Tl2H2I3Br (Fmm2), +1% biaxial strain in the (001) plane
functional: r2SCAN
calculated band gap: 2.4 eV

ScAsO4 (P2/c, No. 13)
functional: vdW-DF
hole mass (harmonic mean over directions): 2.843 m_e